First-principles data

formula & case & functional & remark & largest force drawing MoO₆S back toward the surface [eV/Å] & outward normal displacement Δz of MoO₆S at the force maximum [Å] & angle between the MoO₆S velocity and the surface normal at the moment of escape [degrees] & lateral center-of-mass kinetic energy of MoO₆S upon detachment from the surface [eV] & rotational and vibrational kinetic energy of MoO₆S on leaving the surface [eV] & slab kinetic energy as MoO₆S clears the surface [eV] \\
\hline
monolayer of MoS2, then modified (added O: 5.7 per nm²) & recoil ejection of MoO6S from the surface, kick along the outward normal to the group MoO6S as a whole, which has 1 Mo-O bond to the surface and whose Mo lies 2.66 Å below the highest atom, 1.40 nm² cell at 0 K, one trajectory after a recoil of 2.389 eV & r2SCAN molecular dynamics & may be off, as the trajectory didn't conserve energy well & 2.23 & 0.580 & 9 & 0.01 & 0.25 & 0.37 \\